First-principles data

Q: What does r²SCAN+rVV10 give for a Pca2_1 HfO₂ (010) slab in vacuum (6 cation layers) (polar c axis, +3% in-plane biaxial strain, unpassivated) (remark: not checked against measurements; it may have no barrier to the lower form; only metastable)?
A: The mean cation Bader charge Q_B in cation layer 1 from the surface, averaged over the upper and lower faces is 2.57 e, the mean cation Bader charge Q_B in cation layer 2 from the surface, averaged over the upper and lower faces is 2.65 e and the mean cation Bader charge Q_B in cation layer 3 from the surface, averaged over the upper and lower faces is 2.67 e.